DFT results

According to r²SCAN, neutral antisite As on the Se sublattice in La4As3Se (P2/c, monoclinic) (supercell of 32 atoms) has a N(E) within ~0.4 eV of EF of 0.244 states/eV per atom.

At the HSE level, the (110) surface of VRh4Pt4 (I4/mmm) (17.3 Å film) shows a N(E) within ~0.2 eV of EF of 0.571 states/eV per atom.

At the r²SCAN level, MnCo2Sn (Fm-3m) shows a N(E) within ~0.4 eV of EF of 0.560 states/eV per atom, an electron spin polarization in an energy window around EF of -1.81 % and a largest local magnetic moment (spin contribution) of 3.465 μ_B. Experimentally, MnCo2Sn (Fm-3m) has an ordered moment of 3.6 μB (L2_1, for Mn).

According to rMS-RPBEl, Cs2SnBrI3 (Immm, orthorhombic) has a harmonic average of the effective mass of holes over crystal directions of 0.152 mₑ.

At the HSE level, the (110) surface of ZrRhCuIn (F-43m) (11.3 Å film) (remark: doubtful: it includes the strain energy of another functional's geometry) shows a surface formation energy of 1.54 J m-2.

At the r2SCAN+SOC level, the (11-20) surface of CuSiAsS (R3m) (9.4 Å film) shows an ionisation energy of 5.24 eV.

According to r2SCAN+D3(BJ), MgIr8 (1 0 0) (I4/mmm, tetragonal) (8.2 Å thick) has a surface formation energy of 3.59 J m-2.

According to r2SCAN+rVV10, Ni5O8 (1 0 0) (C2/m, monoclinic) (9.0 Å thick) (remark: not the ground state) has a surface formation energy of 0.95 J m-2.

According to RS-DDH, Ni replacing Sb in Sb2Se2Te (R-3m, rhombohedral) (sublattice concentration 1/26) (remark: doubtful: the k-mesh, or the interpolation on it, may be too coarse) has a calculated largest Eg near the Fermi energy of 0.470 eV and a net magnetic moment of the simulation cell (spin only) of 3 μ_B.

According to r2SCAN+D3(BJ), Te replacing I in ZrVI6 (P-31m, trigonal) (sublattice concentration 1/18) (remark: not the ground state) has a ΔE_sub of 1.55 eV.

At the r²SCAN level, LaYAu8Ag4 (P4/mmm, tetragonal) shows a ρ of 13.39 g cm⁻³, a ⟨dNN⟩ of 2.823 Å, an a-axis length of 7.177 Å, a lattice parameter c of 5.380 Å, a mean nearest-neighbour (NN) distance of lanthanum for a coordination number of 12 of 3.285 Å and a mean nearest-neighbour (NN) distance of yttrium for a coordination number of 12 of 3.234 Å.

According to BEEF-vdW, Sc2SbTe (1 1 0) (P4/mmm, tetragonal) (5.8 Å thick) has a N(E) within ~0.2 eV of EF of 0.678 states/eV per atom.